Within r²SCAN+SOC, a (0001)-oriented Al4 Co1 Pt2 surface (R-3m, No. 166) (6.8 Å film) (remark: doubtful: the average over energy may be far from the value at the Fermi level itself, and can even change the other way) is found to have a density of states N(E) averaged over approximately EF ± 0.2 eV of 0.205 states/eV per atom.
A substitutional As impurity at the Ni site in beta1-Ni3Si (1 in 24) was studied in OFR2 (remark: doubtful: it includes the strain energy of another functional's geometry), where its ΔE_sub equals 1.96 eV.
a (010)-oriented Ir2 Si1 surface (Pnma, No. 62) (6.0 Å film) was studied in TM, where its density of states N(E) averaged over approximately EF ± 0.2 eV equals 0.829 states/eV per atom.
Pt2 Sn3 (R-3c, No. 167) was studied in rev-vdW-DF2, where its density of states N(E) averaged over approximately EF ± 0.4 eV equals 0.424 states/eV per atom.
A substitutional Ni impurity at the Pt site in Ba2 Pt1 Zn2 (C2/m, No. 12) (1 in 6) was studied in LDA (remark: doubtful: it includes the strain energy of another functional's geometry), where its ΔE_sub equals 1.96 eV.
Within PBEsol, Bi1 Cu1 Sn1 (F-43m, No. 216) is found to have a bulk modulus B0 of 70 GPa.
a (001)-oriented N4 Ta1 Zr4 surface (I4/m, No. 87) (6.9 Å film) was studied in PBEsol, where its specific surface energy equals 1.79 J m⁻².
Au1 Mg4 Pd3 (R-3m, No. 166) was studied in PET-OMAD-S (machine-learned potential), where its lowest zone-centre optic mode frequency (negative when imaginary) equals 65.88 cm-1.